Simulation summary

## strontium iron oxide SrFe2O6 (No. 162)
r2SCAN meta-GGA results
calculated bandgap energy: 1.58 eV

## BeNSSc (No. 186)
r²SCAN+rVV10 results
calculated smallest direct gap: 3.69 eV

## scandium cadmium nitride Sc3CdN (No. 221)
r2SCAN meta-GGA results
G: 88 GPa
E: 209 GPa

## intermetallic WNi3 (No. 194)
r2SCAN meta-GGA results
G: 104 GPa
E: 275 GPa

## Ni4GaGe (Pmn21)
DFT (PBEsol) results
cell volume per atom: 11.3 Å³ per atom

## barium thorium bromide BaThBr6 (No. 51)
r2SCAN meta-GGA results
enthalpy of formation: -2.15 eV per atom

## intermetallic NpPtSn (No. 216)
r²SCAN+rVV10 results
net magnetic moment μ: 0.00 μB per atom

## lanthanum magnesium antimonide LaMgSb (No. 129)
r2SCAN meta-GGA results
mass per unit volume: 5.56 g/cc
ΔE vs. competing phases: 213 meV per atom
density of states at the Fermi level: 0.30 per eV per atom

## barium yttrium manganese oxide BaYMn2O5 (No. 123)
r2SCAN meta-GGA results
mass per unit volume: 5.98 g/cc
ΔE vs. competing phases: -28 meV per atom
cohesion energy: 5.80 eV per atom
density of states at the Fermi level: 0.08 per eV per atom

## lithium manganese dioxide (No. 8)
r²SCAN+U+rVV10 results
mass per unit volume: 4.21 g/cc
ΔE vs. competing phases: 32 meV per atom
experimental value: LiMnO2 (orthorhombic, Pmmn): density 4.2 g/cm³

## Ta2CoC (P63/mmc), no spin
r2SCAN meta-GGA results
cell volume per atom: 13.1 Å³ per atom

## sodium manganese oxide NaMn2O4 (No. 12)
r2SCAN meta-GGA results
net magnetic moment μ: 0.00 μB per atom